| Compound | Space group | Theory | Result |
|---|---|---|---|
| RbSiAsS₄ | P2₁/m, No. 11 | r2SCAN+rVV10 | Rb 4p electron count per atom (filled states) 6.0; mean energy of the filled rubidium 4p states measured from the valence band edge -10.09 eV; Si 3p electron count per atom (filled states) 2.2; As 4s electron count per atom (filled states) 1.8; mean energy of the filled arsenic 4s states measured from the valence band edge -9.91 eV; As 4p electron count per atom (filled states) 2.6 |
| LaCo₂SnSb | P4/nmm, No. 129 | r2SCAN meta-GGA | Sn 5s electron count per atom (filled states) 1.4; mean energy of the filled tin 5s states measured from the Fermi level -7.69 eV; Sn 5p electron count per atom (filled states) 2.8; mean energy of the filled tin 5p states measured from the Fermi level -3.14 eV; Sb 5s electron count per atom (filled states) 1.5; mean energy of the filled antimony 5s states measured from the Fermi level -10.04 eV |
| lithium indium molybdate (LiInMo₂O₈) | P2₁/c, No. 14 | r2SCAN meta-GGA | O 2p electron count per atom (filled states) 4.8; mean energy of the filled oxygen 2p states measured from the valence band edge -1.74 eV |
| Ag₆RuCl₁₂ | R-3, No. 148 | r2SCAN+rVV10 | Ag 4d electron count per atom (filled states) 9.8; mean energy of the filled silver 4d states measured from the Fermi level -2.61 eV; Ru 4d electron count per atom (filled states) 6.3; mean energy of the filled ruthenium 4d states measured from the Fermi level -3.55 eV; Cl 3p electron count per atom (filled states) 5.4; mean energy of the filled chlorine 3p states measured from the Fermi level -3.14 eV |
| TiMoNi₆ | Pmm2, No. 25 | r2SCAN meta-GGA | Ti 3d electron count per atom (filled states) 3.0; mean energy of the filled titanium 3d states measured from the Fermi level -2.61 eV; Mo 4d electron count per atom (filled states) 5.4; mean energy of the filled molybdenum 4d states measured from the Fermi level -3.37 eV; Ni 3d electron count per atom (filled states) 8.8; mean energy of the filled nickel 3d states measured from the Fermi level -2.23 eV |
| BaRh2B2 | Fddd | r2SCAN meta-GGA | Ba 5p electron count per atom (filled states) 5.9; mean energy of the filled barium 5p states measured from the Fermi level -13.26 eV; Rh 4d electron count per atom (filled states) 8.2; mean energy of the filled rhodium 4d states measured from the Fermi level -3.36 eV; B 2p electron count per atom (filled states) 2.4; mean energy of the filled boron 2p states measured from the Fermi level -3.51 eV |
| Y₂ZrO₅ | Pnma, No. 62 | r2SCAN meta-GGA | Y 4d electron count per atom (filled states) 1.2; mean energy of the filled yttrium 4d states measured from the valence band edge -2.64 eV; Zr 4d electron count per atom (filled states) 1.7; mean energy of the filled zirconium 4d states measured from the valence band edge -3.08 eV; O 2p electron count per atom (filled states) 4.9; mean energy of the filled oxygen 2p states measured from the valence band edge -2.04 eV |
| Ca₂ZnPuO₆ | P2₁/c, No. 14 | r2SCAN+U | Zn 3d electron count per atom (filled states) 9.9; mean energy of the filled zinc 3d states measured from the valence band edge -5.03 eV; Pu 6d electron count per atom (filled states) 1.7; mean energy of the filled plutonium 6d states measured from the valence band edge -3.83 eV; Pu 5f electron count per atom (filled states) 4.7; mean energy of the filled plutonium 5f states measured from the valence band edge -2.11 eV |
| C₆H₁₆F₂N₂O₆SU | P-1, No. 2 | r2SCAN+rVV10 | S 3p electron count per atom (filled states) 1.2; mean energy of the filled sulfur 3p states measured from the valence band edge -5.73 eV; F 2p electron count per atom (filled states) 5.5; mean energy of the filled fluorine 2p states measured from the valence band edge -2.87 eV |
| Cs₆BaI₈ | R-3, No. 148 | r2SCAN+rVV10 | Cs 5p electron count per atom (filled states) 6.0; mean energy of the filled cesium 5p states measured from the valence band edge -7.14 eV; Ba 5p electron count per atom (filled states) 6.0; mean energy of the filled barium 5p states measured from the valence band edge -12.03 eV; I 5p electron count per atom (filled states) 5.8; mean energy of the filled iodine 5p states measured from the valence band edge -0.67 eV |
| Li₂ThSnBr₈ | P-1, No. 2 | r2SCAN+rVV10 | Br 4p electron count per atom (filled states) 5.4; mean energy of the filled bromine 4p states measured from the valence band edge -2.18 eV |
| ThV₂O₆ | C2/m, No. 12 | r2SCAN+U | O 2p electron count per atom (filled states) 4.8; mean energy of the filled oxygen 2p states measured from the valence band edge -3.73 eV |
| Ba₃Pd₃Au | C2/m, No. 12 | r2SCAN meta-GGA | Ba 5p electron count per atom (filled states) 6.0; mean energy of the filled barium 5p states measured from the Fermi level -13.75 eV; Pd 4d electron count per atom (filled states) 9.7; mean energy of the filled palladium 4d states measured from the Fermi level -2.32 eV; Au 5d electron count per atom (filled states) 9.8; mean energy of the filled gold 5d states measured from the Fermi level -4.53 eV |
| Fe10O11F9 | P1 | r2SCAN+U | Fe 3d electron count per atom (filled states) 5.6; mean energy of the filled iron 3d states measured from the valence band edge -5.74 eV; O 2p electron count per atom (filled states) 5.1; mean energy of the filled oxygen 2p states measured from the valence band edge -2.61 eV; F 2p electron count per atom (filled states) 5.7; mean energy of the filled fluorine 2p states measured from the valence band edge -4.47 eV |
| RbInH4 | I41/a | r2SCAN meta-GGA | Rb 4p electron count per atom (filled states) 6.0; mean energy of the filled rubidium 4p states measured from the valence band edge -9.51 eV; In 5s electron count per atom (filled states) 0.9; mean energy of the filled indium 5s states measured from the valence band edge -4.75 eV; In 5p electron count per atom (filled states) 2.0; mean energy of the filled indium 5p states measured from the valence band edge -0.92 eV |
| Ba₄CaMn₂MoO₁₂ | R3m, No. 160 | r2SCAN+U | O 2p electron count per atom (filled states) 5.1; mean energy of the filled oxygen 2p states measured from the valence band edge -2.28 eV |